Simulation summary

crystal  system  method  remark  Fermi level relative to the conduction band minimum in the rigid-band model of the undoped host with the same number of electrons [eV]  electronic density of states at EF from the undoped band structure, rigidly filled with the same number of conduction electrons [per eV per cm³]
C2/m β-Ga₂O₃ with 2.78% I-for-O substitution (1.6×10²¹ dopants per cm³)  periodic array of neutral dopants, site beside 3 Ga (1 of them tetrahedral), at the undoped r2SCAN lattice, no spin-orbit coupling  TASK on r2SCAN geometries  not checked against measurements; forms that distort the whole host were lower  1.279  2.4e+21
Si-doped GaAs (F-43m, 6.9×10²⁰ cm⁻³, 3.12% of Ga sites substituted)  non-SOC calculation, ordered array of neutral impurities, host at its undoped r2SCAN lattice constants  r2SCAN  not checked against measurements  0.747  3.3e+21